DFT results

compound & symmetry & case & functional & result \\
\hline
GeSiN$_{2}$O & Cm & - & GGA-PBEsol & a 5.636 Å; cell parameter along the b axis 9.108 Å; c-axis length 4.994 Å \\
W$_{3}$MoS$_{4}$Se$_{4}$ & P1 & - & PBE+D3(BJ) & a 3.217 Å; cell parameter along the b axis 5.567 Å; c-axis length 12.88 Å \\
NiCuAl$_{3}$ & P-3m1 & Li incorporated on the Cu sublattice (LiCu), on 1 of 6 sublattice sites & r²SCAN & a 4.066 Å; c-axis length 9.812 Å; average distance from the dopant site to its 11 nearest neighbors 2.591 Å; volumetric strain based on volume per atom 0.534 % \\
zinc-blende Si$_{0.5}$Ge$_{0.5}$ & - & - & GGA-PBE & a 5.612 Å; calculated density 3.784 g cm⁻³; mean NN distance 2.430 Å; minimum interatomic distance excluding H atoms 2.430 Å \\
BaSrNb2O6 & I4/mmm & In substituting for Nb, 1 in 6 & LDA & a 5.698 Å; c-axis length 8.082 Å; average distance from the dopant site to its 6 nearest neighbors 2.088 Å; volumetric strain based on volume per atom 1.421 % \\
SbTaSe$_{4}$ & Cm & - & PBE+D3(BJ) & a 12.53 Å; cell parameter along the b axis 3.558 Å; c-axis length 6.619 Å; calculated density 7.084 g cm⁻³; mean NN distance 2.614 Å; lattice parameter β (conventional cell) 100.7 deg \\
rock-salt lithium chloride & - & Pb incorporated on the Li sublattice (PbLi), on 1 of 16 sublattice sites & GGA-PBEsol & a 5.207 Å; average distance from the dopant site to its 6 nearest neighbors 2.894 Å; volumetric strain based on volume per atom 8.827 % \\
Mg$_{2}$GeSiN$_{4}$ & P2$_{1}$ & B incorporated on the Si sublattice (BSi), on 1 of 4 sublattice sites & GGA-PBEsol & a 5.352 Å; cell parameter along the b axis 5.024 Å; c-axis length 6.527 Å; average distance from the dopant site to its 4 nearest neighbors 1.608 Å; volumetric strain based on volume per atom -1.997 % \\